Calculated properties

Calculations on 6H-carborundum (initial space group P63mc, form 2) with PET-MAD-S 1.6 (machine-learned potential) (remark: doubtful: it includes the strain energy of another functional's geometry) yield a formation energy per atom of -0.3 eV atom⁻¹. When it is measured, the formation enthalpy is -65.2 kJ/mol (6H, 298 K).

With MACE-MPA-0 (machine-learned potential), we obtain for lutetium scandium oxide (LuScO3) (I4/mcm, #140) a formation energy per atom of -3.4 eV atom⁻¹.

Calculations on MoTi (Pmm2, #25) with DFT-LDA (remark: doubtful: it includes the strain energy of another functional's geometry) yield a formation energy per atom of -0.1 eV atom⁻¹.

With DFT-LDA, we obtain for ScPb2SbO6 (Fm-3m) (remark: doubtful: it includes the strain energy of another functional's geometry) a formation energy per atom of -2.0 eV atom⁻¹.